DFT results

r2SCAN meta-GGA run on Nb₄InC₂As [No. 187] finished: CIELAB lightness L* = 77, a* = -2, b* (CIELAB color) = 1, C* value in CIELAB color space = 3
r2SCAN meta-GGA run on Mg₃Cu₈Ge [No. 160] finished: CIELAB lightness L* = 86, a* = -1, b* (CIELAB color) = 4, C* value in CIELAB color space = 4
r2SCAN meta-GGA run on Ba₂AlSn₃ [No. 8] finished: CIELAB lightness L* = 73, a* = 0.00, b* (CIELAB color) = -3, C* value in CIELAB color space = 3
r2SCAN meta-GGA run on ordered Mg₂.₅Zn₂.₅Pd [No. 71] finished: CIELAB lightness L* = 86, a* = 4, b* (CIELAB color) = 1, C* value in CIELAB color space = 4